rhodium silicide (RhSi) (space group Pnma, no. 62), Br interstitial migration, host Si pushed off its site and replaced by Br in the relaxed initial state by PBEsol on rescaled r2SCAN geometries (remark: not checked against measurements; the lowest interstitial has a host atom off its site, which may take a high barrier to reach; the small cell strains the interstitial, raising its energy; the small cell strains the saddle, raising its energy; a lower path may have been missed) → migration energy for three-dimensional diffusion excluding zero-point energy 2.27 eV, 3D diffusion barrier with r2SCAN zero-point correction 2.27 eV
aqueous-phase [Co(C2O4)(OH)(H2O)3], octahedral, singlet, ligand bound by 2 carboxyl O; ligand, in any protonation state: oxalate by B3LYP-D4/C-PCM with no outer waters → distance from the most positive H to its bonded O atom 0.974 angstrom, zero-point vibrational energy (ZPVE) 309.3 kJ mol⁻¹, co-ordination number of the cobalt centre 6
HfSSe-on-ZrS2 bilayer with the HfSSe layer ordered S-Hf-Se upward, in the intermediate stacking midway between AbC AcB and AbC BaC, stacking sequence read from the bottom up, capital letters denote anions, lattice-matched by strain by rev-vdW-DF2 (remark: not checked against measurements; sensitive to the choice of valence shells) → E − E(AbC AcB) 12.50 meV per unit cell, distance from the top atomic plane of the lower layer to the bottom atomic plane of the upper layer 3.087 angstrom
cubic scandium oxide (space group Ia-3, no. 206), Zr–vacancy defect pair (Zr_{Sc}–V_{Sc}), at the lowest point of the migration energy curve by r2SCAN (remark: a rival form or path lies close; not checked against measurements) → lowest eigenvalue of the elastic dipole tensor in charge state -2, with the Fermi level at the VBM (positive for lattice expansion) 6.8 eV, median eigenvalue of P_ij for q = -2 and E_F = E_v (positive = lattice expansion) 7.9 eV, largest principal elastic dipole component, q = -2, Fermi level referenced to and set at the VBM (positive sign for lattice dilation) 15.3 eV
cubic aluminum arsenide, Be–vacancy defect pair (Be_{Al}–V_{As}), charge +2, C3v symmetry, local vibrational mode: the highest of 2 found about its light atoms, 2-fold degenerate by HSE06 at r2SCAN's lattice → harmonic wavenumber for a supercell of 64 lattice sites with single-k-point sampling 566 cm-1
monoclinic ZrO2 (space group P21/c), Si on Zr's site next to Ta on Zr's site, in its lowest form at each charge by r2SCAN (remark: not checked against measurements) → lowest eigenvalue of the elastic dipole tensor in charge state -1, with the Fermi level at the VBM (positive for lattice expansion) -8.0 eV, median eigenvalue of P_ij for q = -1 and E_F = E_v (positive = lattice expansion) 4.3 eV, largest principal elastic dipole component, q = -1, Fermi level referenced to and set at the VBM (positive sign for lattice dilation) 7.9 eV
bare Al(111) surface, surface Al atom (bonded to 9 Al, and to Ru of the adsorbate; 0.1 Å above the adsorbate-free surface's top heavy atom) beside the adsorbed product of the step RuCp2 → Ru(C5H5)* + C5H5*, adsorption density 0.91 nm⁻² by r2SCAN ΔSCF on r2SCAN+rVV10 geometries (remark: its lab check passed, but had no case like this; the product may have lower forms) → Al 2p3/2 core-level binding energy relative to E_F (calibrated against one experimental peak) 72.73 eV, Al 2p3/2 core-level shift with respect to the substrate line 0.08 eV, Al 2p3/2 core-level shift excluding final-state screening, relative to the same line of the substrate 0.03 eV, final-state component of the Al 2p3/2 CLS (referenced to the substrate line) 0.05 eV
clean platinum (111) surface, ordered monolayer of the alkyne C8H6 (R-C≡CH → RCC* + ½ H2, R = phenyl), molecular coverage 5 nm⁻², 2 per periodic cell by rev-vdW-DF2 (remark: not checked against measurements) → φ (uncoated substrate) 5.97 eV
gaseous YBr2, name: yttrium dibromide by G0W0@ωB97X-D3(BJ)//ωB97X-D3(BJ) (remark: not checked against measurements) → binding energy of occupied level 7 counted down from the HOMO, degenerate levels counted once 33.7 eV, binding energy of occupied level 8 counted down from the HOMO, degenerate levels counted once 34.1 eV
zero-bias MIM junction of FE Hf0.5Zr0.5O2(001) (Pca2_1) with W(110) on both sides, 8 cation monolayers of ordered alloy strained -2% biaxially, misfit taken up by straining the bcc W, atomically abrupt interfaces, no domain walls, polarization referred to the cubic fluorite structure by PBEsol on r2SCAN+rVV10 geometries (remark: not checked against measurements) → out-of-plane electric field E_film (negative if opposed to the polarization P) 2.0 MV/cm
α-cristobalite SiO2(101) with 4.9 single silanols per nm², reaction Ge-O-H* + ZnEt2 → Ge-O-ZnEt* + C2H6 (next cycle's ligand exchange; following O-H* + GeCl4 → O-GeCl3* + HCl and then O-GeCl3* + H2O → O-GeCl2(OH)* + HCl and then O-GeCl2(OH)* + H2O → O-GeCl(OH)2* + HCl and then O-GeCl(OH)2* + H2O → O-Ge(OH)3* + HCl; the grafted Ge is bonded to one O of the surface), 1.63 nm² cell by rev-vdW-DF2//r2SCAN+rVV10 (remark: r2SCAN+rVV10 missed its lab check on barriers; other bonds change too) → reverse barrier height measured from the adsorbed product state 1.81 eV
tungsten (W) (space group Pm-3n, no. 223), vacancy-mediated Si diffusion, substitutional on the W site, paired with V_W by optB86b-vdW on r2SCAN geometries (remark: the same calculation in r2SCAN missed its lab check on differences between solutes) → diffusion activation energy at the equilibrium vacancy concentration 5.85 eV, E_a for diffusion at constant c_v 2.24 eV
wurtzite gallium nitride (space group P63mc, no. 186), Ca–F defect pair (Ca_{Ga}–F_{N}), charge 0, spin 1/2, about C1 symmetry, nucleus: N with 4 Ga at 1.93 to 1.96 Å, 1.96 Å from the atom with the most spin, the higher in isotropic coupling's size of 2 such by r2SCAN on HSE06 geometries (remark: this charge is never the stable one) → C_Q(¹⁴N) 0.13 MHz, spin density integrated over the atom's Voronoi cell 0.096 electrons
wurtzite Al0.67Sc0.33N with Zn on 2.08% of the cation sites and Si on 2.08% of the cation sites, stress-free, one quasi-random Al30Sc16SiZnN48 cell, uniform polarization reversal through the layered hexagonal structure by PBEsol (remark: the same calculation in r2SCAN+rVV10 missed its lab check; real films switch at far lower fields) → theoretical intrinsic coercivity from the steepest slope of the polarization-reversal path, forward 9.1 MV/cm, intrinsic switching field from the maximum slope of the energy path, backward 8.5 MV/cm
corundum (alumina), Ta-on-Al substitution, charge -3, spin 1/2, about C1 symmetry, nucleus: Al with 5 O at 1.82 to 2.10 Å, 2.52 Å from the atom with the most spin by DD-PBE0 on HSE06 geometries (remark: this charge is never the stable one) → e²qQ/h of ²⁷Al -9.06 MHz, spin density integrated over the atom's Voronoi cell 0.037 electrons
H-abstraction step Mo((CH3)3CN)2(N(CH3)2)2* → Mo((CH3)3CN)2(CH3NCH2)(N(CH3)2)* + H* on Mo(321) with a CO precoverage of 5.4 per nm², simulation cell of 1.67 nm² in the surface plane by rev-vdW-DF2 (remark: this method missed its lab check on clean surfaces' barriers; the barrier may be far too high, as the path may not begin at the reactant's lowest pose; the clean surface's value is doubtful) → change in transition-state energy from the clean surface, with both energies relative to the gas 1.85 eV